DFT results

compound & system & functional & remark & mean length of the bonds involved in the stretch [Å] \\
\hline
siloxane-terminated α-quartz SiO2(0001) & band of the antisymmetric C-H stretch of CH3 bonded to Si (6 modes per cell) at the reacting site after the step SiMe3(NMe2) → SiMe3* + NMe2*, 1.4 nm² cell & rev-vdW-DF2 & the product may have lower forms & 1.102 \\
β-Si3N4(0001) with surface densities of 6.0 nm⁻² for OH and 6.0 nm⁻² for NH & band of the antisymmetric Hf-Cl stretch of Cl bonded to Hf (2 modes per cell) at the reacting site after the step O-H* + HfCl4 → O-HfCl3* + HCl, 1.5 nm² cell & DFT (PBEsol) & the product may have lower forms & 2.305 \\